Computed values

[RPBE//rev-vdW-DF2] dissociation of adsorbed CH₂CHC into adsorbed CHCHC and H on Ru(101̄5): Ea from the adsorbed reactant = 0.35 eV
[DFT-PBEsol] Cu2TiAl (Fm-3m) (remark: not checked against measurements): λep = 0.282, transport EPC constant λtr = 0.331, Allen-Dynes logarithmic average phonon frequency = 16.3 meV
[rev-vdW-DF2//r2SCAN+rVV10] H-covered Si(001)-2×1, with its top layer of Ge, reaction H* + H* → H2(g) (recombinative desorption) at neighbouring atoms of two dimers in one row (Ge-H and Ge-H), 2.36 nm² cell (remark: not checked against measurements): reaction energy to the separated products = 1.53 eV
[r2SCAN-D4//ωB97X-D3(BJ)] reaction TiCl₃(OCH₂CF₃)(g) → TiCl₃(g) + OCH₂CF₃(g) (remark: not checked against measurements): BDE(0 K) = 4.13 eV
[r2SCAN+rVV10] Yb-for-Hf substitution at the (010)-plane 180° ferroelectric domain wall in o-phase (Pca2_1) Hf₀.₅Zr₀.₅O₂, with the tetragonal pattern reversed and the polar layers in register, which is locally Pbca, cations ordered in planes that alternate along c, charge -1, defect at (0, 0, 0) of the non-polar parent's cell, one defect per 53 Å² of wall (remark: not checked against measurements; uncorrected for its images' field, which can attract the wall): defect–wall interaction energy, with attraction counted as positive = 0.037 eV, magnitude of the defect energy difference between the two domains = 0.000 eV
[r2SCAN+rVV10] w-BeO:Zn with Zn at 50% of cation sites, stress-free, one quasi-random Be24Zn24O48 cell: Be effective coordination number = 3.9, mean bond length of beryllium atoms = 1.669 angstrom, Zn effective coordination number = 4.0, mean bond length of zinc atoms = 1.949 angstrom, O effective coordination number = 3.3, mean bond length of oxygen atoms = 1.748 angstrom
[optB88-vdW//rev-vdW-DF2] reaction Ni(tmeda)Cl* → NiCl* + tmeda* on Si-terminated NiSi2(111), tmeda: tetramethylethylenediamine (remark: this method puts whole depositions too far uphill): ΔEr (each adsorbed species calculated separately) = -0.05 eV
[transition-state theory on rev-vdW-DF2//r2SCAN+rVV10] H-terminated Ge(100)-(2×1), one H per surface dimer atom, reaction Ge-H* + SiMe3(NMe2) → Ge-SiMe3* + HNMe2 (SiMe3(NMe2) = (dimethylamino)trimethylsilane), 1.28 nm² cell, gas at 10 Pa (remark: this method missed its lab check on sticking probabilities): log10(r_net / s⁻¹) per site at 150 °C, competing reactions neglected = -8.1, log10(r_net / s⁻¹) per site at 250 °C, competing reactions neglected = -6.9, log10(r_net / s⁻¹) per site at 350 °C, competing reactions neglected = -6.0, log10(r_net / s⁻¹) per site at 450 °C, competing reactions neglected = -5.4